First-principles data

cubic boron arsenide in F-43m, interstitial fluorine atom (F_i) by r²SCAN -> Q_Bader(F), q = +1 -0.85 e, Q_Bader(F), q = 0 -0.88 e, Q_Bader(F), q = -1 -0.84 e
monoclinic HfO2 in P21/c, interstitial F by r²SCAN -> Q_Bader(F), q = -1 -0.80 e
orthorhombic ordered Hf0.5Zr0.5O2 in Cmmm, interstitial fluorine atom (F_i) by r²SCAN -> Q_Bader(F), q = -1 -0.79 e
γ-indium monoselenide in R3m, fluorine replacing selenium (F_Se), 3a site, CN = 3 (In), d_avg = 2.65 Å by r2SCAN+rVV10 -> Q_Bader(F), q = +1 -0.81 e, Q_Bader(F), q = -1 -0.82 e
cubic Cu2O (copper(I) oxide) in Pn-3m, fluorine replacing oxygen (F_O) by r²SCAN -> Q_Bader(F), q = +1 -0.75 e, Q_Bader(F), q = 0 -0.78 e, Q_Bader(F), q = -1 -0.81 e
2H-WSe2 in P63/mmc, F on Se's site by r2SCAN+rVV10 -> Q_Bader(F), q = +1 -0.73 e, Q_Bader(F), q = 0 -0.74 e, Q_Bader(F), q = -1 -0.75 e
diamond cubic Si in Fd-3m, F on Si's site by r²SCAN (remark: may be far off, from a poor partition) -> Q_Bader(F), q = +1 -0.93 e, Q_Bader(F), q = 0 -0.94 e, Q_Bader(F), q = -1 -0.93 e
triclinic ordered GeSe0.75S0.25 in P-1, interstitial fluorine atom (F_i), ordered phase of the alloy by r2SCAN+rVV10 -> Q_Bader(F), q = +1 -0.75 e, Q_Bader(F), q = -1 -0.80 e
zinc-blende silicon carbide, interstitial fluorine atom (F_i) by r²SCAN -> Q_Bader(F), q = +1 -0.82 e, Q_Bader(F), q = -1 -1.00 e
bixbyite indium(III) oxide, interstitial fluorine atom (F_i) by r²SCAN -> Q_Bader(F), q = -1 -0.81 e
zinc-blende GaP in F-43m, F on P's site by r²SCAN -> Q_Bader(F), q = +2 -0.80 e, Q_Bader(F), q = 0 -0.83 e